First-principles data

tetragonal RbAg2CuS2 in I4/mmm, No. 139; mBJ; electron effective mass: 0.33 m₀
orthorhombic TiNiGe in Pnma, No. 62, uniaxial strain ∥ [010]: +2%; DFT-r2SCAN; lowest optical phonon frequency at Γ (imaginary shown as negative): 104.8 cm⁻¹
rhombohedral Li2Hg2PSb in R3m, No. 160, uniaxial strain ∥ [1-100]: -1%; OFR2; electronic DOS in a window of about ±0.2 eV centered on the Fermi energy: 0.081 states/eV per atom
orthorhombic YTaN2O in Fmm2, No. 42; DFT-HSE06; cell volume per atom: 12.3 Å³ per atom